DFT results

The recoil ejection of CuCl from the surface of clean Cu(100) surface after addition of 1.0 Cl/nm² (outward normal recoil on the CuCl moiety as a whole, bridging ligands shared with neighbours included, surface coordination 8 Cu-Cu/3 Cl-Cu, Cu 1.67 Å down from the highest atom, 1.01 nm² surface cell, 0 K, 5.193 eV, one trajectory) was studied in r2SCAN molecular dynamics, where its magnetic moment summed over the atomic spheres of the CuCl at 16.71 fs equals 0.00 μB, its magnetic moment summed over the atomic spheres of the CuCl at 34.89 fs equals 0.00 μB, its magnetic moment summed over the atomic spheres of the CuCl at 54.19 fs equals 0.00 μB, its magnetic moment summed over the atomic spheres of the CuCl at 80.81 fs equals 0.00 μB, its magnetic moment summed over the atomic spheres of the CuCl at 107.09 fs equals 0.00 μB and its magnetic moment summed over the atomic spheres of the CuCl at 142.27 fs equals 0.00 μB.